First-principles data

Compound	Symmetry	Functional	Local spin moment on Mo [μB]
molybdenum sesquisulfide	P2_1/m	DFT-HSE06	0.12
MoBr3	Pmmn	vdW-DF3-opt2	1.47
molybdenum antimonide	Im-3m	PBE+U	2.68
delta3-molybdenum mononitride	-	PBE0	0.00
monoclinic molybdenum dioxide	P2_1/c	optB86b-vdW	0.00
red bronze KMo3O9	-	r²SCAN+D4	0.00
MoI2	Cmce	HSE06+D3	0.00
Ge3Mo5	P6_3/mcm	r²SCANh	0.48
molybdenum pentafluoride	C2/m	DFT (LDA)	0.36